Simulation summary

At the RPBE//rev-vdW-DF2 level, the surface reaction HCOOH_ads → COOH_ads + H_ads on Ru(0001) with 11.8 × 10¹⁴ cm⁻² of preadsorbed O (slab area 1.02 × 10⁻¹⁴ cm² per cell) (remark: the reactant is unbound in this method, so this means little) shows an activation energy (Ea) relative to the adsorbed reactant state of 1.38 eV.
According to RPBE//rev-vdW-DF2, *MoOCl₂ → *MoOCl + *Cl over Mo(111) has an activation energy (Ea) relative to the adsorbed reactant state of 0.25 eV.